r2SCAN run on BaSrHfZrO6 (100) surface (space group F-43m) finished: E_surf = 1.20 J/m2
HSE06, on the structure from r2SCAN+rVV10, of the electrons alone, at long wavelengths run on beta-Al2TiO5 (space group Cmcm) finished: HSE06 birefringence = 0.094, n_HSE06 = 1.901; vs observed: refractive index 2.025 (at 589 nm, least principal value)
r2SCAN, with independent particles run on Rh6In2Si (space group Fm-3m) finished: film k at 365 nm = 2.49, refractive index n of the film at 365 nm = 1.90
HSE06 run on Pb(SeO3)2 (space group P21/c) finished: calculated direct gap E_g^dir = 3.09 eV
r2SCAN run on Sr2OsH6 (space group Fm-3m) finished: bulk modulus B_0 = 54 GPa
r2SCAN+rVV10 run on ZrTi2Bi (space group P42/mmc) finished: mass per unit volume = 8.16 g/cm³, energy above the convex hull of competing phases = 140 meV/atom, cohesive energy = 4.79 eV per atom, density of states at the Fermi energy = 1.05 per eV per atom
G0W0 with spin-orbit coupling run on Ag2SnTe2S (space group Cmc21) finished: calculated band-gap energy = 0.44 eV
Boltzmann equation in r2SCAN+U run on CuMoO4-III (remark: without scattering by spins) finished: lattice thermal conductivity anisotropy κ_max/κ_min at room temperature (r2SCAN+U, BTE) = 3.66, minimum over directions of the lattice thermal conductivity κ_l at room temperature from Boltzmann transport using r2SCAN with a Hubbard U correction = 2.26 W/m·K, κ_l,avg at room temperature from r²SCAN+U = 5.76 W/m·K
Boltzmann equation in r2SCAN, with Ge's mass set to 24.3 run on La2MgGeO6 (space group R-3), temperature: 300, mass of: Ge, mass: 24.3 finished: wave-like tunneling fraction of the lattice thermal conductivity at room temperature from the Boltzmann transport equation in r2SCAN with the mass of one element altered = 13.63 %, four-phonon contribution to the total scattering rate of heat-carrying phonons at room temperature with one element's mass modified (BTE, r2SCAN) = 16.3 %, κ-weighted median phonon MFP at room temperature with mass substitution on one element (Boltzmann transport, r2SCAN meta-GGA) = 2.8 nm, lattice thermal conductivity along the a axis at room temperature from the Boltzmann transport equation in r2SCAN with the atomic mass of one element changed = 3.29 W/m·K, κ_L along b at room temperature (r2SCAN, phonon BTE, modified mass for one element) = 3.29 W/m·K, r²SCAN Boltzmann transport lattice thermal conductivity κ_lat along c at room temperature with an artificial mass for one element = 4.16 W/m·K
r2SCAN run on Mg2ZrIn4 (space group I4/mmm) finished: photon-energy span of the hyperbolic band = 0.00 eV, metric chroma (C*) = 1, L* = 83, a* (+ red, − green) = 1, CIELAB yellow-blue coordinate b* = 0.0, minimum plasma frequency over polarization directions = 4.97 eV
r2SCAN+rVV10 run on LiSr4CuO4(CO3)2 (space group Amm2) finished: magnetic moment = 0.00 μB/atom
r2SCAN+rVV10 run on Ca2LaZn (space group Cmcm) finished: bulk modulus B_0 = 25 GPa
HSE06 run on Mn3Ga2O8 (space group C2/m), temperature: 300 finished: 4ph share of the total scattering rate of heat-carrying phonons at room temperature (HSE06 phonon BTE) = 10.6 %, phonon MFP at 50% of cumulative κ_L at room temperature from the HSE06 Boltzmann transport equation = 58.6 nm
Boltzmann equation in r2SCAN+rVV10, with Zn's mass set to 112.4 run on AgZn2GaTe4 (space group Cm), temperature: 300, grain: 20, mass of: Zn, mass: 112.4 finished: orientation-averaged phonon thermal conductivity at room temperature from the Boltzmann transport equation using r²SCAN and a modified mass for one element = 2.06 W/m·K, lattice thermal conductivity along the most conductive direction at room temperature (BTE, r2SCAN, atomic mass of one element changed) = 2.59 W/m·K, lattice thermal conductivity along the least conductive direction at room temperature (BTE, r2SCAN, one element's atomic mass modified) = 1.66 W/m·K, lattice thermal conductivity anisotropy κ_max/κ_min at room temperature with one element's mass changed (BTE, r2SCAN) = 1.56, mean phonon thermal conductivity of the isotopically pure crystal at room temperature from the Boltzmann transport equation in r2SCAN, with the mass of one element altered = 2.08 W/m·K, mean phonon Γ/ω at room temperature (r2SCAN BTE, atomic mass of one species altered) = 2.80 %
PBE0, of the electrons alone, at long wavelengths run on MgHfO3 (space group R-3) finished: birefringence = 0.118, refr. index = 1.883
r2SCAN run on Ni3RhSi4 (101) surface (space group Pmn21), NSP calculation finished: E_surf = 1.96 J/m2